Simulation summary

compound	system	method	Zr-O Wiberg bond order (bond to the leaving group)	q_IAO(central Zr) [e]	q_IAO(leaving O) [e]	Wiberg bond index of the newly formed Zr–F bond
INT3 of Zr-O bond cleavage in the Zr(OH)3-OZr(OH)3 cluster model of ZrO2 by HF in aqueous solution	4 further explicit waters, etchant at 1 mol/L, a path on which the metal first binds the new group; at this point: with the bond whole and a new group other than water on the metal	ωB97M-V/SMD//B3LYP-D4	0.22	1.78	-0.68	0.61